According to DFT-r2SCAN, an O atom (bonded to 3 Ga; 2.34 Å from the defect) at interstitial H (charge -1; as H on metal; nearest metals Ga at 1.6 Å, Zn at 2.4 Å, Ga at 2.8 Å, Zn at 2.9 Å and Ga at 3.0 Å) in amorphous InGaZnO_x (In/Ga/Zn molar ratio 1/4/1) (remark: such values missed their lab check; a learned potential made the glass; usually not the lowest form at this charge) has a quadrupole coupling C_Q of ¹⁷O of 5.62 MHz and a field-gradient asymmetry η of 0.14.

At the DFT-HSE06 level, a carbon atom occupying a sulfur lattice site in zinc-blende ZnS (remark: this charge state isn't settled) shows a distance from the C atom to its nearest neighbour, S (charge +4) of 1.68 Å, a displacement of the C atom from the lattice site (charge +4) of 2.43 Å, a distance from the C atom to its nearest neighbour, S (charge +3) of 1.77 Å, a displacement of the C atom from the lattice site (charge +3) of 2.29 Å, a distance from the C atom to its nearest neighbour, S (charge +2) of 1.72 Å and a displacement of the C atom from the lattice site (charge +2) of 1.14 Å.